First-principles data

[rVV10] AuSb4Te7 in P-3m1: mean density of states in a window of roughly ±0.4 eV centred on E_F = 0.414 states/eV per atom
[hybrid DFT (HSE06)] Hf2NbSb in P4/mmm, Ta dopant on a Nb site (TaNb), with 12.5% tantalum: mean density of states in a window of roughly ±0.4 eV centred on E_F = 0.497 states/eV per atom
[DFT (PBEsol)] CrIr3La2P4 in P-4m2, neutral Cr-on-P antisite defect (CrP) (site 1 of 3), 30-atom simulation cell (remark: not the ground state): mean density of states in a window of roughly ±0.4 eV centred on E_F = 0.541 states/eV per atom, spin polarisation near the Fermi level = 0.97 %, total magnetic moment per cell = 7.904 Bohr magnetons, highest spin magnetic moment among all atomic sites = 2.159 Bohr magnetons
[hybrid DFT (HSE06)] GaPd5Y in P4/mmm, Al dopant on a Ga site (AlGa), 1 in every 4 substituted: mean density of states in a window of roughly ±0.4 eV centred on E_F = 0.237 states/eV per atom
[DFT (LDA)] C14 Be2W: mean density of states in a window of roughly ±0.4 eV centred on E_F = 0.249 states/eV per atom
[optPBE-vdW] Au4AgCu2Sn5 in P3m1, neutral Sn vacancy (site 4 of 5), 36-atom cell (remark: doubtful): mean density of states in a window of roughly ±0.4 eV centred on E_F = 0.384 states/eV per atom
[r²SCAN+SOC] Ca3Pt4Zn7 in P-1, Al dopant on a Zn site (AlZn) (next to 3 Pt and 5 Zn), 1 in every 14 substituted: mean density of states in a window of roughly ±0.4 eV centred on E_F = 0.371 states/eV per atom
[DFT (r2SCAN)] BaO8P2Sc in P-3m1, neutral P vacancy defect (VP), 36-atom simulation cell: mean density of states in a window of roughly ±0.4 eV centred on E_F = 0.554 states/eV per atom